DFT results

We ran DD-PBE0 on a neutral vacancy on the O sublattice (site 3 of 4) in ScAgV2O7 (scandium silver vanadium oxide) [No. 5] (33-atom supercell) (remark: doubtful) and found that its calculated largest E_g near the Fermi energy is 1.893 eV.
We ran DFT (PBEsol) on Ce2Fe2O3S2(100) [No. 139] (7.8 Å thick) (remark: doubtful) and found that its density of states within about 0.2 eV of the Fermi energy is 1.346 states/eV per atom.
We ran M05-2X on InSbS3 [No. 8] and found that its calculated band-gap energy is 3.12 eV.
When the Mg-Ag-In-Hg compound Mg4Ag6InHg [No. 10] is calculated with DFT (PBEsol), the incompressibility is 81 GPa.